- In3Te2Se2 in P-3m1, No. 164: r2SCAN+rVV10 shear modulus 12 GPa, Young's modulus 32 GPa
- Ba3V4O13 in C2/c, No. 15: r2SCAN shear modulus 15 GPa, Young's modulus 41 GPa
- Sc3Bi2Te in C2/m, No. 12: r2SCAN shear modulus 38 GPa, Young's modulus 96 GPa
- Nb2Se2S in P2_1/m, No. 11: r2SCAN shear modulus 49 GPa, Young's modulus 121 GPa